DFT results

compound, space group, system, theory, result, experiment
LaGaO3, #74, "(010) biaxial strain, ε = +1.5%", GGA-PBEsol, lattice constant a 5.548 Å; unit-cell parameter b 7.631 Å; c lattice constant 5.614 Å; density 7.171 g/cm³; mean NN distance 2.063 Å; shortest center-to-vertex distance in the La coordination polyhedron 2.390 Å, "unstrained LaGaO3 (perovskite, Pnma): density 7.208 g/cm³ (from unit-cell volume)"
Sr2HfTiO6, Amm2, -1% biaxial strain in the (001) plane, SevenNet-0 (machine-learned potential), E_strain 2.535 meV atom⁻¹; ⟨σ∥⟩ (tension positive) -3.054 GPa, -